## Pm-3m MgAg(100) on I-42d SiO2(100)
r2SCAN+rVV10 results
remark: this method failed a lab check: work of separation
work of separation W_sep: 1.30 J/m²

## orthorhombic Ir2Si(100)/cubic GaAs(100) stack
r2SCAN+rVV10 results
remark: this method failed a lab check: work of separation
work of separation W_sep: 2.93 J/m²

## tetragonal ZnSiAs2(101)/orthorhombic Sr2In2O5(100) stack
r2SCAN+rVV10 results
work of separation W_sep: 1.35 J/m²
interfacial dipole shift: 1.42 eV

## Fm-3m Ir(111) on P3121 GeO2(10-11)
r2SCAN+rVV10 results
remark: this method failed a lab check: work of separation
work of separation W_sep: 1.93 J/m²

## cubic KCl(100)/SiO2(001) (I-42d) stack
r2SCAN+rVV10 results
work of separation W_sep: 0.13 J/m²
shortest distance across the interface: 2.75 Å
interfacial dipole shift: -0.03 eV

## cubic Cu3TaTe4(110)/cubic InAs(110) stack
r2SCAN+rVV10 results
work of separation W_sep: 0.52 J/m²
interfacial dipole shift: 0.80 eV

## tetragonal In(101)/trigonal GeO2(10-10) stack
r2SCAN+rVV10 results
remark: this method failed a lab check: work of separation
work of separation W_sep: 0.97 J/m²

## Pnnm RuP2(010) on P-6c2 BaTiSi3O9(11-20)
r2SCAN+rVV10 results
work of separation W_sep: 0.76 J/m²
interfacial dipole shift: -0.13 eV

## I41/amd HfSiO4(110) on Fdd2 Ba3P4(100)
r2SCAN+rVV10 results
work of separation W_sep: 0.68 J/m²
interfacial dipole shift: 1.77 eV

## Au(111)/α-silicon nitride-structured Si3N4(10−10) stack
r2SCAN+rVV10 results
remark: this method failed its lab check
work of separation W_sep: 1.13 J/m²
W_adh (upper limit 2 × metal surface energy): 1.13 J/m²
wetting angle θ: 95 °

## Os(0001)/graphite-structured C(0001) stack
r2SCAN+rVV10 results
remark: this method failed its lab check
work of separation W_sep: 0.52 J/m²
W_adh (upper limit 2 × metal surface energy): 0.52 J/m²

## I41/a BaAu2O4(100) on Fm-3m HfO2(111)
r2SCAN+rVV10 results
work of separation W_sep: 1.96 J/m²
shortest distance across the interface: 1.96 Å

## cubic HfC(100)/orthorhombic Ta5B6(010) stack
r2SCAN+rVV10 results
work of separation W_sep: 5.97 J/m²
work function of HfC minus that of Ta5B6: -0.20 eV

## Pbcm CaNb2O4(100) on F-43m GaAs(110)
r2SCAN+rVV10 results
work of separation W_sep: 0.79 J/m²
interfacial dipole shift: -0.45 eV

## SiO2(110) (I-42d)/monoclinic Ta2O5(111) stack
r2SCAN+rVV10 results
work of separation W_sep: 1.04 J/m²
interfacial dipole shift: 0.46 eV

## tetragonal NbP(001)/orthorhombic BaPdS2(010) stack
r2SCAN+rVV10 results
remark: this method failed a lab check: work of separation
work of separation W_sep: 0.54 J/m²